WC run on BaCaS2 in R-3m, +1.6% biaxial strain in the (0001) plane (remark: without LO-TO splitting) finished: highest zone-center phonon = 237 cm-1
LDA run on CoNi5 in Cmmm (remark: doubtful: it includes the strain energy of another functional's geometry) finished: formation energy = 0.0 eV/atom